cubic MgRuPdIn (F-43m, #216)
functional: RPA@r²SCAN
formation energy: -0.37 eV per atom

PbSnSTe (C2/m)
functional: DFT (r2SCAN)
lattice constant a: 14.40 Å
lattice constant b: 4.369 Å
lattice constant c: 7.580 Å
density: 6.869 g/cm³
mean distance to the nearest neighbour: 2.983 Å
β of the conventional cell: 100.1 °

MoCl6 (P-31m), at 1.5 GPa
functional: PET-OMAD-S+D3(BJ) (machine-learned potential)
volume: 21.1 Å³ per atom

orthorhombic MnAlF5 (Immm, #71), +2.4% biaxial strain parallel to (100)
functional: hybrid DFT (HSE06)
strain normal to the (100) plane: -1.075 %

rhombohedral TiSiC2 (R3m, #160)
functional: HISS
bulk modulus: 210 GPa

triclinic ordered Cs0.5K0.5HO (P1, #1)
functional: DFT (r2SCAN)
volume: 16.8 Å³ per atom

rhombohedral Ge2SiN4 (R3m, #160)
functional: DFT (PBEsol)
volume: 9.4 Å³ per atom

tetragonal HfSiO4 (I4_1/amd, #141), -2% biaxial strain parallel to (110)
functional: DFT (PBEsol)
energy relative to the unstrained cell: 9.346 meV/atom
mean in-plane stress, positive in tension: -7.033 GPa